Simulation summary

When gaseous WH2Cl2⁺ (doublet, cation of: dichlorodihydridotungsten) is calculated with ωB97X-D3(BJ), the tungsten–hydrogen distance (centre to ligand) is 1.671 Å, the tungsten–chlorine distance (centre to ligand) is 2.156 Å, the ∠Cl–W–Cl is 135 °, the minimum Cl-W-H angle is 104 °, the largest Cl–W–H bond angle is 105 ° and the ∠H–W–H is 98 °. We ran HSE06 hybrid DFT on a Zr atom (bonded to 6 O at 2.02 to 2.53 Å; 6.0 Å into the amorphous Hf0.5Zr0.5O2 from the interface) in a stack of a-Hf0.5Zr0.5O2 on a-SiO2 (remark: one small model of the interface) and found that its IAO atomic charge of zirconium in the electronic ground state is 1.63 e. When N on O's site in amorphous Ga-Zn oxide (Ga:Zn = 1:1) (charge -1, as a nitride ion, with N bonded to Ga at 1.85 Å, Ga at 1.89 Å, Zn at 1.93 Å, Zn at 2.22 Å) is calculated with r2SCAN meta-GGA (remark: a learned potential made the glass), the highest defect-mode frequency in the harmonic, fixed-host approximation is 735 cm-1 and the AIM charge q(N) of that atom is -1.59 e. When Ga on Mo's site in 3R-MoS2 (R3m) is calculated with r2SCAN+rVV10 (remark: the spin is unsure), the number of unpaired electrons in the 0 charge state is 3, the number of unpaired electrons in the -1 charge state is 2, the number of unpaired electrons in the -2 charge state is 1, the number of unpaired electrons in the -3 charge state is 0.0, the on-site magnetic moment of Ga in the 0 charge state, integrated over the PAW sphere is 0.04 μB and the on-site magnetic moment of Ga in the -1 charge state, integrated over the PAW sphere is 0.03 μB. We ran ωB97M(2)//PBE0-D3(BJ) on the gas-phase reaction HfI4 → HfI3 + I (remark: not checked against measurements) and found that its enthalpy change for the reaction at 298 K is 360.2 kJ mol⁻¹. When dissociative electron ionisation of an isolated MoF2Cl2 molecule into MoF2Cl⁺, atomic chlorine and 2 outgoing electrons is calculated with B2GP-PLYP-D3(BJ)//ωB97X-D3(BJ) (remark: not checked against measurements), the thermodynamic threshold (T = 0 K) is 12.54 eV. When a C atom (in C3H9Si; bonded to 3 H and Si; C-Si 1.86 Å; one of 2 alike) of the adsorbed product of the step SiMe3(NMe2) → SiMe3* + NMe2* on bare bixbyite In2O3(111) (coverage 0.56 per nm²) is calculated with PBEsol ΔSCF on r2SCAN+rVV10 geometries (remark: its lab check passed, but had no case like this; the product may have lower forms), the C 1s BE (vs. E_vac of the adsorbate-free surface, one-point calibration to experiment) is 289.12 eV. We ran harmonic transition-state theory on optB88-vdW//rev-vdW-DF2 on the reaction SiF3CH3* → SiF2CH3* + F* on Si-terminated CoSi2(111) (remark: the same calculation in rev-vdW-DF2 missed its lab check on barriers) and found that its 200 °C forward rate constant, log10(k/s⁻¹) is -0.2, its 300 °C forward rate constant, log10(k/s⁻¹) is 2.0, its 400 °C forward rate constant, log10(k/s⁻¹) is 3.5, its log10 of the reverse rate constant in s⁻¹ at 300 °C, per site at unit coverages is 1.8 and its log10 of the probability of reaction per surface impingement from the gas at 300 °C is -10.6. We ran r2SCAN-D4/SMD//B3LYP-D4 with no outer waters on the aqueous conversion of [Co(NH3)(OH)(H2O)4]⁺ (octahedral, quartet) to [Co(NH3)(OH)(H2O)2]⁺ (tetrahedral, quartet) (balanced by liquid water) (remark: not checked against measurements; a structure keeps a stray imaginary mode) and found that its ΔG° at 25 °C is 6.0 kJ mol⁻¹. When H_i in 2H-S2W (2H polytype, at the measured lattice, charge -1, Cs symmetry, local vibrational mode: the 2nd highest of 4, a bend or wag of H across its bond to S) is calculated with r2SCAN meta-GGA, the fractional contribution of the defect's hydrogen atom to the kinetic energy of the mode is 0.97, the mode kinetic energy fraction on S at 1.48 Å from the defect's H is 0.03 and the angle between the c axis and the displacement of the defect H atom is 39 °. When a short-circuited W(110)/Hf0.5Zr0.5O2(001)/W(110) capacitor with a polar Pca2_1 film (8 cation planes thick, ordered alloy, bcc W strained to fit the film, abrupt single-domain model, polarization counted from cubic fluorite, with Al in place of all the outermost cations and 1/2 O removed for each outermost cation at its top interface, polarized toward the top interface, planes counted from the interface that the polarization points away from) is calculated with r2SCAN+rVV10 (remark: not checked against measurements), the average Bader charge of the cations in cation plane 1 is 2.44 e, the average Bader charge of the cations in cation plane 2 is 2.67 e, the average Bader charge of the cations in cation plane 3 is 2.67 e, the average Bader charge of the cations in cation plane 4 is 2.67 e, the average Bader charge of the cations in cation plane 5 is 2.67 e and the average Bader charge of the cations in cation plane 6 is 2.67 e. We ran r2SCAN+rVV10//rev-vdW-DF2 on the reaction SiHOC(CH3)(CHC(CH3)(O))* → acac* + SiH* on Si-terminated NiSi2(111) (acac: acetylacetonate) (remark: the same calculation in rev-vdW-DF2 missed its lab check) and found that its forward barrier E_a,fwd, referenced to the adsorbed reactant is 1.44 eV.